Calculated properties

[MACE-MPA-0 (machine-learned potential)] tantalum molybdenum selenide (TaMoSe4) [C2/m] (remark: doubtful: it includes the strain energy of another functional's geometry): energy of formation = -0.72 eV per atom
[PET-OMat-S (machine-learned potential)] intermetallic Ti2VMo2 [R-3m], substitutional tantalum impurity at the titanium site (Ta_Ti), site fraction 1/14: substitution energy = 0.05 eV
[r²SCAN] tantalum niobium hafnium oxide (Ta2NbHfO8) [Pmmm]: volume = 12.0 Å³ per atom
[r²SCAN] calcium zirconium iridium silicide (CaZrIr4Si4) [P4/mmm], substitutional aluminum impurity at the silicon site (Al_Si) (site 2 of 2), site fraction 1/16: lattice constant a = 4.033 Å, lattice constant c = 9.916 Å, mean distance from the doped site to its 5 nearest neighbours = 2.467 Å, change in volume per atom = 0.626 %
[PBEsol] intermetallic U2Ir2Tl [P4/mbm]: energy of formation = -0.23 eV per atom
[PBEsol] Si2CN4 [Pc], Ni substituting for Si, 1 in 8 (remark: doubtful: the cell isn't fully relaxed): substitution energy = 6.68 eV
[HSE06] yttrium zinc germanide (YZn2Ge2) [Cmcm] (remark: doubtful: it includes the strain energy of another functional's geometry): energy of formation = -0.41 eV per atom
[HSE06] intermetallic Y5PtZn4 [P4/mmm], (110) surface plane, t_film = 7.5 Å (remark: doubtful: it includes the strain energy of another functional's geometry): surface energy = 1.16 J/m²
[HSE06] calcium tin oxide (CaSn2O4) [Imma], substitutional germanium impurity at the tin site (Ge_Sn) (6-fold site), site fraction 1/8: calculated widest gap near the Fermi level = 2.381 eV, calculated gap between filled and empty levels = 2.381 eV
[rVV10] zinc molybdenum oxide (Zn3Mo2O9) [P2_1/m], substitutional gallium impurity at the zinc site (Ga_Zn) (site 3 of 3), site fraction 1/6: calculated widest gap near the Fermi level = 2.588 eV, calculated gap between filled and empty levels = 0.000 eV
[r²SCAN] YScCSe [R3m], (11-20) surface, 8.9 Å film: electron affinity = 3.08 eV
[r²SCAN] Nb [Cccm], (001) surface, 7.2 Å film: density of states within about 0.2 eV of the Fermi level = 1.386 states/eV per atom
[optPBE-vdW] tantalum tungsten germanide (TaWGe) [P31m], substitutional zirconium impurity at the tantalum site (Zr_Ta), site fraction 1/9: density of states within about 0.4 eV of the Fermi level = 0.474 states/eV per atom
[HSE06] intermetallic Au5Cu [Amm2], (010) surface plane, t_film = 7.1 Å (remark: doubtful: it includes the strain energy of another functional's geometry): surface energy = 1.04 J/m²
[r²SCAN+D3(BJ)] ZrPtSe2Te2 [P3m1]: density of states within about 0.4 eV of the Fermi level = 0.191 states/eV per atom
[MACE-MPA-0 (machine-learned potential)] intermetallic VIr3 [P6_3/mmc], (0001) surface plane, t_film = 8.6 Å: surface energy = 2.51 J/m²
[vdW-DF2] MoN (molybdenum mononitride) [P6_3/mmc], substitutional lead impurity at the molybdenum site (Pb_Mo) (site 2 of 2), site fraction 1/16: density of states within about 0.4 eV of the Fermi level = 0.464 states/eV per atom
[PBEsol] Cu7In [Fm-3m]: density of states within about 0.4 eV of the Fermi level = 0.274 states/eV per atom
[HSE06+D3(BJ)] Zn2In2S5 [R3m], sheet, 2 layers: calculated band gap = 0.00 eV [observed: bulk Zn2In2S5 (IIIa, R3m): band gap = 2.5 eV (300 K, direct, E perpendicular to c, reflection)]
[vdW-DF-cx] intermetallic Ru4Ir4Co [I4/mmm], (110) surface plane, t_film = 11.3 Å: work function = 5.07 eV
[PBEsol+DMFT] calcium ruthenium silver oxide (Ca2RuAg3O6) [C2/m] (remark: not the ground state): largest lasting moment of a d shell in the paramagnet = 2.412 μB, largest instantaneous moment of a d shell = 2.716 μB
[r²SCAN+D3(BJ)-ATM] Cl1 I1 Rb1 [P-1], (100) surface plane, t_film = 4.6 Å: ionization potential = 5.70 eV
[HSE06] ZrTi5Ga2C2 [Amm2]: density of states within about 0.4 eV of the Fermi level = 0.461 states/eV per atom, energy of mixing from Ti3GaC and Zr3GaC in the Cmcm structure = 16.18 meV/atom
[r²SCAN] Sc3NO3 [P21/m], (010) surface, 6.3 Å film: surface energy = 2.01 J/m²
[MACE-MPA-0 (machine-learned potential)] Fe2 N3 S1 [Pm] (remark: doubtful: it relaxed to a cell whose proportions differ from the given one's by over 8%): transverse speed of sound in a polycrystal = 3.161 km/s, elastic Debye temperature = 495.3 K
[PBEsol] intermetallic Fe2Ir [Cmcm], (001) surface plane, t_film = 6.0 Å (remark: not the ground state; doubtful): net moment = 1.13 μB per atom
[PBEsol+SOC] Ba6HfO8 [Fm-3m], neutral Ba vacancy, 30-atom cell (remark: doubtful: the moment doesn't fit the electron count, so bands are partly filled on this k-mesh): net spin moment of the cell = 1.825 μB, largest spin moment on one atom = 0.257 μB, largest orbital moment on one atom, in size = 0.005 μB
[HSE06] intermetallic NbPd14Al [P4/mmm], neutral interstitial oxygen (O_i), supercell size: 32 atoms, reference: pure elements (remark: doubtful: it includes the strain energy of another functional's geometry): defect formation energy = 0.20 eV
[HSE06] ordered Hf0.125Zr0.875N [C2/m], substitutional fluorine impurity at the nitrogen site (F_N) (site 4 of 4), site fraction 1/24: substitution energy = 0.62 eV
[r²SCAN] CoPt2Ni3 [P-3m1], (10-10) surface, 6.8 Å film: surface energy = 1.99 J/m²
[WC] yttrium platinum phosphide (YPtP) [P-6m2]: calculated band gap = 0.00 eV
[r²SCAN+D3(BJ)] indium gallium phosphide (In4Ga3P7) [Cm]: calculated widest gap near the Fermi level = 1.043 eV, calculated gap between filled and empty levels = 1.043 eV